Task: estimate the r2SCAN+rVV10//rev-vdW-DF2 result for the reaction Ir(CH2CHCHCH2)(Cp)* → Ir(cyclo[CCHCHCHCH])(CH2CHCHCH2)* + H* on Ir(211) precovered with 5.5 H per nm² (surface cell area 1.82 nm²) (remark: the same calculation in rev-vdW-DF2 missed its lab check on clean surfaces' barriers).
Answer: activation barrier from the adsorbed reactant 0.53 eV, energy of the transition state relative to the gas-phase reactant -3.32 eV and energy of the transition state less that on the clean surface, both relative to the gas 1.49 eV

Q: What does HSE06 hybrid DFT give for Mg on Si's site next to Sc on Si's site in 4H-SiC [P63mc] (4H polytype, charge +1, spin 2, on the hexagonal site of Si and the quasi-cubic site of Si, about Cs symmetry, nucleus: C with 3 Si at 1.85 to 1.87 Å and 1 Mg at 2.12 Å, 5.84 Å from the atom with the most spin, mean of 2 alike) (remark: the ground state is unsure)?
A: The isotropic ¹³C hyperfine coupling a is 10.1 MHz, the axial ¹³C hyperfine coupling b (A∥ = a + 2b) is 11.4 MHz, the net spin on the atom (in its Voronoi cell) is 0.490 electrons, the net s spin on the atom (in its PAW sphere) is 0.015 electrons and the net p spin on the atom (in its PAW sphere) is 0.269 electrons.

Task: estimate the rev-vdW-DF2 result for the reaction Mo((CH3)3CN)2Cl2* → Mo(CH3C(CH2)(CH3)N)((CH3)3CN)Cl2* + H* on Mo(110) precovered with 11.4 H per nm² (surface cell area 1.75 nm²) (remark: this method missed its lab check on clean surfaces' barriers).
Answer: activation barrier from the adsorbed reactant 0.75 eV, energy of the transition state relative to the gas-phase reactant -3.48 eV and energy of the transition state less that on the clean surface, both relative to the gas 1.35 eV

Task: estimate the HSE06 ΔSCF on r2SCAN+rVV10 geometries result for a C atom (bonded to 3 H and In, and to Hf of the surface) of intact adsorbed InMe3 on amorphous HfO2 with 6.7 F per nm² (coverage 0.84 per nm²) (remark: its lab check passed, but had no case like this; one small patch, and a learned potential made the glass; the surface is metastable, as it has a lower form).
Answer: core-level C 1s binding energy (from the vacuum level of the adsorbate-free surface, calibrated to one measured line) 289.30 eV

Q: What does r2SCAN+rVV10 give for the reaction Hf-O + HBr → Hf-Br + H-O of one molecule with one Hf-O bond in HfSiO4 in non-crystalline form (bond selected as typical, Hf–O distance 2.02 Å, first shell of 6 O for the attacked Hf and 3 Hf for the leaving O, Hf–O–Hf angles involving the bond 113°, 147°) (remark: this method missed its lab check on reaction energies; a learned potential made the glass; other bonds change too; the search is unsure in glasses with a metal; the molecule splits at another bond first; the attacked bond doesn't fully break)?
A: The reaction energy (from the free gas and the empty glass, negative if favourable) is 0.88 eV.

Task: estimate the r2SCAN-D4//ωB97X-D3(BJ) result for the gas-phase ion-pair formation e⁻ + MnCp(CO)(PH3) → Mn(CO)(PH3)⁺ + Cp⁻ + e⁻ (remark: not checked against measurements; a ground state's spin is unsure).
Answer: thermochemical threshold energy at 0 K 8.03 eV

Q: What does r2SCAN meta-GGA give for an O atom (bonded to 1 Ga and 2 Zn; 2.58 Å from the defect) at an O vacancy holding two H (charge 0; as two H on metals; the missing O was bonded to 3 Ga; nearest metals Ga at 1.8 Å, Ga at 2.1 Å, Ga at 2.2 Å, Zn at 3.4 Å and Ga at 3.5 Å) in amorphous gallium-zinc oxide (2:1 Ga:Zn) (remark: not checked against measurements; a learned potential made the glass; with the core hole its sign may differ)?
A: The initial-state O 1s binding-energy shift (relative to its element's mean in the defect-free film) is -0.42 eV and the initial-state O 1s binding-energy shift (relative to the same atom without the defect) is 0.00 eV.

Task: estimate the HSE06 ΔSCF on r2SCAN+rVV10 geometries result for a C atom (bonded to 3 H and C) of intact adsorbed EtOH on bixbyite In2O3 exposing an adsorbate-free (111) plane (surface concentration Γ = 0.56 nm⁻²).
Answer: core-level C 1s binding energy (from the vacuum level of the adsorbate-free surface, calibrated to one measured line) 290.58 eV

Task: estimate the harmonic transition-state theory on r2SCAN+rVV10//rev-vdW-DF2 result for the reaction HfH(cyclo[CCHCHCHCH])Cl* → Hf(cyclo[CCHCHCHCH])Cl* + H* on Hf/N-terminated HfN(100) (remark: the same calculation in rev-vdW-DF2 missed its lab check on barriers).
Answer: log10 of the forward rate constant in s⁻¹ (200 °C) 2.0, log10 of the forward rate constant in s⁻¹ (300 °C) 4.0, log10 of the forward rate constant in s⁻¹ (400 °C) 5.4 and log10 of the backward rate constant in s⁻¹ (300 °C, per site at unit coverages) 8.9

Task: estimate the DD-RSH-CAM result for the point defect B_i in tetragonal tin(II) oxide (remark: this charge state isn't settled).
Answer: distance from the B atom to its nearest neighbour, O (charge +3) 1.33 Å

Q: What does DD-PBE0 + transition-state theory with r2SCAN prefactors give for an O vacancy in amorphous In-Ga-Sn-Zn oxide (In:Ga:Sn:Zn = 2:1:1:2) (mean value over the sites) (remark: a learned potential made the glass; not checked against measurements; leaves out hops that are too fast for the theory, which lowers the mean)?
A: The log10 of the lowest-barrier hop's rate per second (charge +2, the vacancy moves, at 100 °C) is 4.4, the log10 of the lowest-barrier hop's rate per second (charge +2, the vacancy moves, at 250 °C) is 6.8 and the log10 of the lowest-barrier hop's rate per second (charge +2, the vacancy moves, at 400 °C) is 8.1.

Task: estimate the PBE0-D3(BJ)/SMD//B3LYP-D4 with 12 explicit outer waters result for the aqueous equilibrium [Pt(C2H7NO)(H2O)2]²⁺ + C2H7NO ⇌ [Pt(C2H7NO)2]²⁺ + 2 H2O (ligand, in any protonation state: ethanolamine) (remark: the same calculation in ωB97M-V/SMD missed its lab check; the method's mean absolute error on like measurements is 3.3 log units).
Answer: log10 of the binding constant at 25 °C 12.0

Task: estimate the HSE06 on r2SCAN+rVV10 geometries result for Hf0.5Zr0.5O2:Cr (Pca2₁, 18.8% cation-site substitution, 4.69% of O sites vacant for charge balance) (zero stress, single Hf13Zr13Cr6O61 SQS, homogeneous polarization switching via Pbcm, O ions crossing the cation planes) (remark: an electronic state is unsure).
Answer: theoretical band gap (at the transition state) 3.3 eV

Q: What does harmonic transition-state theory on r2SCAN+rVV10//rev-vdW-DF2 give for the surface step Al(C2H5)Cl2* → AlCl2* + C2H5* on aluminum/copper-terminated η2-CuAl(001), cell axes b < c < a (remark: the same calculation in rev-vdW-DF2 missed its lab check on barriers)?
A: The log10 of the forward rate constant in s⁻¹ (200 °C) is 5.6, the log10 of the forward rate constant in s⁻¹ (300 °C) is 6.8, the log10 of the forward rate constant in s⁻¹ (400 °C) is 7.6, the log10 of the backward rate constant in s⁻¹ (300 °C, per site at unit coverages) is 9.7 and the log10 of the reaction probability per collision from the gas (300 °C) is 0.0.

Q: What does DD-PBE0 + transition-state theory with r2SCAN prefactors give for interstitial H in non-crystalline SnO2 (sample #3, 156 atoms) (remark: a learned potential made the glass; the activation energy is too high, to judge by measurements on In-Ga-Zn oxides)?
A: The log10 of the defect's diffusivity in cm²/s (charge +1, at 100 °C) is -17.5, the log10 of the defect's diffusivity in cm²/s (charge +1, at 200 °C) is -14.3, the log10 of the defect's diffusivity in cm²/s (charge +1, at 300 °C) is -12.3 and the log10 of the defect's diffusivity in cm²/s (charge +1, at 400 °C) is -10.8.

Task: estimate the rev-vdW-DF2 on r2SCAN+rVV10 geometries result for the reaction Sr-O + H2 → Sr-H + H-O of one molecule with one Sr-O bond in amorphous SrTiO3 (at one 2.48 Å bond picked as typical, with the attacked Sr bonded to 6 O, and the leaving O to 1 Ti and 3 Sr at angles of 99°, 110° and 149° to the bond) (remark: not checked against measurements; a learned potential made the glass; other bonds change too; the search is unsure in glasses with a metal).
Answer: energy of the molecule beside the bond before it reacts (relative to the free gas and the empty glass) 0.61 eV